formula, case, theory, result
[GaF(H2O)5]²⁺ complex in water, "octahedral, singlet", B3LYP-D4/C-PCM with no outer waters, bond length r(O-H) at the H bearing the most positive charge 0.974 Å; vibrational zero-point energy 336.6 kJ mol⁻¹; number of atoms coordinated to Ga 6
[Cu(C3H4N2)(OH)(H2O)3]+ in water, "square pyramidal, doublet, ligand bound by 1 ring N, protonated at ring N; ligand, in any protonation state: imidazole", B3LYP-D4/C-PCM with no outer waters, bond length r(O-H) at the H bearing the most positive charge 0.972 Å; vibrational zero-point energy 418.5 kJ mol⁻¹; number of atoms coordinated to Cu 5